First-principles data

Task: estimate the r2SCAN result for Eu$_{2}$RhH$_{6}$(211) (space group Fm$\bar{3}$m).
Answer: WF 2.51 eV